Calculated properties

DFT-r2SCAN predicts that cubic In<sub>6</sub>PtSi<sub>2</sub>O<sub>9</sub> [Fm-3m] has a bulk over shear modulus of 2.38, a longitudinal sound speed of 5.62 km/s, a transverse sound speed of 2.92 km/s, a mean sound speed of 3.26 km/s, a Debye temperature of 406 K and a minimum lattice thermal conductivity of 1.1 W/(m K).

DFT-r2SCAN gives Ba2RhN2 [I4/mmm] a bulk over shear modulus of 2.80, a longitudinal sound speed of 3.92 km/s, a transverse sound speed of 1.93 km/s, a mean sound speed of 2.17 km/s, a Debye temperature of 229 K and a minimum lattice thermal conductivity of 0.54 W/(m K).

DFT-r2SCAN predicts that monoclinic CrMoY<sub>2</sub>Si<sub>2</sub>C [Cm] (remark: metallic, and in good metals electrons carry most of the heat) has a bulk over shear modulus of 1.56, a longitudinal sound speed of 6.46 km/s, a transverse sound speed of 3.80 km/s, a mean sound speed of 4.21 km/s, a Debye temperature of 489 K and a minimum lattice thermal conductivity of 1.2 W/(m K).

DFT-r2SCAN gives rhombohedral In<sub>2</sub>Ir<sub>3</sub>S<sub>2</sub> [R-3m] (remark: metallic, and in good metals electrons carry most of the heat) a bulk over shear modulus of 2.02, a longitudinal sound speed of 4.35 km/s, a transverse sound speed of 2.37 km/s, a mean sound speed of 2.65 km/s, a Debye temperature of 301 K and a minimum lattice thermal conductivity of 0.74 W/(m K).

DFT-r2SCAN predicts that orthorhombic TaAgS<sub>3</sub> [Cmcm] has a bulk over shear modulus of 2.40, a longitudinal sound speed of 4.59 km/s, a transverse sound speed of 2.38 km/s, a mean sound speed of 2.66 km/s, a Debye temperature of 299 K and a minimum lattice thermal conductivity of 0.74 W/(m K).

DFT-r2SCAN gives orthorhombic Rh<sub>2</sub>Mg<sub>2</sub>Ge [Immm] (remark: metallic, and in good metals electrons carry most of the heat) a bulk over shear modulus of 2.49, a longitudinal sound speed of 5.05 km/s, a transverse sound speed of 2.58 km/s, a mean sound speed of 2.90 km/s, a Debye temperature of 336 K and a minimum lattice thermal conductivity of 0.87 W/(m K).

r2SCAN+rVV10 gives vacancy-ordered double perovskite rubidium hexabromostannate(IV) [Fm-3m] a bulk over shear modulus of 1.90, a longitudinal sound speed of 2.60 km/s, a transverse sound speed of 1.44 km/s, a mean sound speed of 1.61 km/s, a Debye temperature of 149 K and a minimum lattice thermal conductivity of 0.30 W/(m K).

r2SCAN+rVV10 gives rhombohedral YLaBa<sub>3</sub>S<sub>6</sub> [R-3c] a bulk over shear modulus of 1.70, a longitudinal sound speed of 4.51 km/s, a transverse sound speed of 2.59 km/s, a mean sound speed of 2.87 km/s, a Debye temperature of 281 K and a minimum lattice thermal conductivity of 0.58 W/(m K).

DFT-r2SCAN predicts that cubic GaPtRuSc [F-43m] (remark: metallic, and in good metals electrons carry most of the heat) has a bulk over shear modulus of 2.09, a longitudinal sound speed of 5.23 km/s, a transverse sound speed of 2.82 km/s, a mean sound speed of 3.15 km/s, a Debye temperature of 379 K and a minimum lattice thermal conductivity of 0.99 W/(m K).

r2SCAN+U gives spiroffite (Mn<sub>2</sub>Te<sub>3</sub>O<sub>8</sub>) a bulk over shear modulus of 1.77, a longitudinal sound speed of 3.91 km/s, a transverse sound speed of 2.22 km/s, a mean sound speed of 2.47 km/s, a Debye temperature of 292 K and a minimum lattice thermal conductivity of 0.73 W/(m K).

DFT-r2SCAN predicts that orthorhombic Al<sub>7</sub>Ag<sub>5</sub> [Pmm2] (remark: metallic, and in good metals electrons carry most of the heat) has a bulk over shear modulus of 3.34, a longitudinal sound speed of 4.78 km/s, a transverse sound speed of 2.21 km/s, a mean sound speed of 2.49 km/s, a Debye temperature of 292 K and a minimum lattice thermal conductivity of 0.79 W/(m K).

r2SCAN+rVV10 predicts that trigonal MgSb<sub>4</sub>Se<sub>7</sub> [P-3m1] has a bulk over shear modulus of 1.68, a longitudinal sound speed of 3.47 km/s, a transverse sound speed of 2.00 km/s, a mean sound speed of 2.22 km/s, a Debye temperature of 222 K and a minimum lattice thermal conductivity of 0.47 W/(m K).

DFT-r2SCAN gives Ta3WB4 [Amm2] (remark: metallic, and in good metals electrons carry most of the heat) a bulk over shear modulus of 1.40, a longitudinal sound speed of 6.50 km/s, a transverse sound speed of 3.93 km/s, a mean sound speed of 4.34 km/s, a Debye temperature of 582 K and a minimum lattice thermal conductivity of 1.6 W/(m K).

DFT-r2SCAN predicts that SmNi2Si2 [#139] (remark: metallic, and in good metals electrons carry most of the heat) has a bulk over shear modulus of 1.83, a longitudinal sound speed of 5.89 km/s, a transverse sound speed of 3.31 km/s, a mean sound speed of 3.68 km/s, a Debye temperature of 442 K and a minimum lattice thermal conductivity of 1.1 W/(m K).

r2SCAN+rVV10 gives La4GeSe3 [I4/mmm] (remark: metallic, and in good metals electrons carry most of the heat) a bulk over shear modulus of 1.77, a longitudinal sound speed of 4.47 km/s, a transverse sound speed of 2.54 km/s, a mean sound speed of 2.82 km/s, a Debye temperature of 274 K and a minimum lattice thermal conductivity of 0.57 W/(m K).

r2SCAN+rVV10 gives HgI2-type zinc(II) chloride a bulk over shear modulus of 1.97, a longitudinal sound speed of 3.33 km/s, a transverse sound speed of 1.83 km/s, a mean sound speed of 2.04 km/s, a Debye temperature of 212 K and a minimum lattice thermal conductivity of 0.47 W/(m K).

DFT-r2SCAN predicts that rhombohedral In<sub>4</sub>B<sub>6</sub>O<sub>15</sub> [R3] has a bulk over shear modulus of 1.99, a longitudinal sound speed of 5.64 km/s, a transverse sound speed of 3.09 km/s, a mean sound speed of 3.44 km/s, a Debye temperature of 434 K and a minimum lattice thermal conductivity of 1.2 W/(m K).

r2SCAN+rVV10 gives AgP10 [P-1] a bulk over shear modulus of 1.62, a longitudinal sound speed of 3.99 km/s, a transverse sound speed of 2.32 km/s, a mean sound speed of 2.58 km/s, a Debye temperature of 275 K and a minimum lattice thermal conductivity of 0.62 W/(m K).

DFT-r2SCAN predicts that Mg2Rh2Si [P4/mbm] (remark: metallic, and in good metals electrons carry most of the heat) has a bulk over shear modulus of 2.33, a longitudinal sound speed of 5.87 km/s, a transverse sound speed of 3.07 km/s, a mean sound speed of 3.43 km/s, a Debye temperature of 406 K and a minimum lattice thermal conductivity of 1.1 W/(m K).

r2SCAN+rVV10 gives La5CSe4 [I4] (remark: metallic, and in good metals electrons carry most of the heat) a bulk over shear modulus of 1.86, a longitudinal sound speed of 4.52 km/s, a transverse sound speed of 2.53 km/s, a mean sound speed of 2.81 km/s, a Debye temperature of 280 K and a minimum lattice thermal conductivity of 0.59 W/(m K).

DFT-r2SCAN predicts that hexagonal SnAgTi<sub>6</sub> [P-6m2] (remark: metallic, and in good metals electrons carry most of the heat) has a bulk over shear modulus of 2.78, a longitudinal sound speed of 5.21 km/s, a transverse sound speed of 2.57 km/s, a mean sound speed of 2.88 km/s, a Debye temperature of 329 K and a minimum lattice thermal conductivity of 0.85 W/(m K).

r2SCAN+U gives monoclinic HfNiBi<sub>2</sub>O<sub>6</sub> [P2<sub>1</sub>/c] a bulk over shear modulus of 2.40, a longitudinal sound speed of 5.05 km/s, a transverse sound speed of 2.61 km/s, a mean sound speed of 2.93 km/s, a Debye temperature of 372 K and a minimum lattice thermal conductivity of 1.0 W/(m K).

r2SCAN+rVV10 gives orthorhombic Sn<sub>3</sub>BaTe<sub>4</sub> [Cmmm] a bulk over shear modulus of 1.85, a longitudinal sound speed of 3.46 km/s, a transverse sound speed of 1.94 km/s, a mean sound speed of 2.15 km/s, a Debye temperature of 197 K and a minimum lattice thermal conductivity of 0.38 W/(m K).

DFT-r2SCAN gives orthorhombic Zn<sub>2</sub>MgY<sub>2</sub> [Cmmm] (remark: metallic, and in good metals electrons carry most of the heat) a bulk over shear modulus of 1.74, a longitudinal sound speed of 4.55 km/s, a transverse sound speed of 2.59 km/s, a mean sound speed of 2.88 km/s, a Debye temperature of 301 K and a minimum lattice thermal conductivity of 0.67 W/(m K).